Simulation summary

- ordered Cd0.5Zn0.5Se0.5Te0.5 [I212121, #24], at p = 2 GPa: Stillinger-Weber (force field) volume 27 A^3/atom
- wurtzite indium arsenide [P63mc, #186], biaxial ε_∥ = -3%, (0001) plane: DFT (r2SCAN) a 4.182 Å, unit-cell parameter c 7.199 Å, density 5.779 g/cm^3, mean NN distance 2.599 Å, shortest bond length from In to its first coordination sphere 2.599 Å, maximum distance from In to its first-shell neighbors 2.638 Å; vs observed: unstrained InAs (F-43m): density = 5.66 g/cm³ (given as specific gravity); unstrained InAs (wurtzite, P63mc): a = 4.274 Å
- Sn2Cd3STe4 [R3m, #160]: DSH computed minimum direct band gap 1.762 eV
- ordered In1.5Al0.5NSb [Pmm2, #25]: DFT (r2SCAN) (remark: without LO-TO splitting) ω_max(Γ) 548 cm^-1
- copper aluminum ditelluride [Pm, #6], at p = 1 GPa: PET-OMAD-S+D3(BJ) (machine-learned potential) (remark: doubtful) frequency of the lowest Γ-point optical mode (negative values denote imaginary frequencies) 38.89 cm^-1
- Hf2ZrSSe5 [Cm, #8]: DFT (LDA) computed minimum direct band gap 1.141 eV
- BaSr2Ca3As6 [R32]: DFT (LDA) volume 28 A^3/atom
- CoCuIn3 [P3m1, #156], biaxial ε_∥ = +3%, (11-20) plane: SevenNet-0 (machine-learned potential) volume 19 A^3/atom
- Sn2HfO4 [P42/mbc, #135]: N12 computed band gap 2.0 eV
- MgCd3SeTe2S [Pm]: BEEF-vdW volume 32 A^3/atom
- Ca3LaFe4C4 [I4mm, #107], biaxial ε_∥ = -1%, (100) plane: optB88-vdW density of states within about 0.4 eV of the Fermi energy 0.780 states/eV per atom
- silver cyanide [P6mm, #183]: HSE06+D3(BJ) electron effective mass 0.35 m0